Calculated properties

Formula	Symmetry	Functional	Result
RbAlH2	Pnma	DFT (r2SCAN)	rubidium electric field gradient (Vzz) 2.53 ×10²¹ V/m²; (Vxx − Vyy)/Vzz at the Rb site 0.04; abs(CQ) for Rb 8.18 MHz; highest nuclear quadrupole resonance frequency of rubidium 4.09 MHz; aluminum electric field gradient (Vzz) 2.16 ×10²¹ V/m²; (Vxx − Vyy)/Vzz at the Al site 0.49
RbK(OH)Br	P21/m	r²SCAN+rVV10	rubidium electric field gradient (Vzz) 4.92 ×10²¹ V/m²; (Vxx − Vyy)/Vzz at the Rb site 0.23; abs(CQ) for Rb 15.9 MHz; highest nuclear quadrupole resonance frequency of rubidium 8.01 MHz; potassium electric field gradient (Vzz) 0.71 ×10²¹ V/m²; (Vxx − Vyy)/Vzz at the K site 0.94